r2SCAN meta-GGA predicts that a neutral Zn vacancy defect in TiAg3Zn12 intermetallic (P4/mmm, #123) (Wyckoff position 2h (0.5, 0.5, 0.25), in the Zn-rich limit) has an E_f of 0.13 eV. r2SCAN meta-GGA predicts that a neutral Y vacancy defect in YSn2 intermetallic (Cmcm, #63) (μ_Y at the Y-rich limit) has an E_f of 3.58 eV. r2SCAN meta-GGA gives a neutral N vacancy defect in beta-tantalum oxynitride (P2_1/c, #14) (μ_N at the N-rich limit) an E_f of 3.04 eV. r2SCAN meta-GGA gives a neutral Nb vacancy defect in NbP (niobium phosphide) (I4_1md, #109) (μ_Nb at the Nb-rich limit) an E_f of 4.86 eV.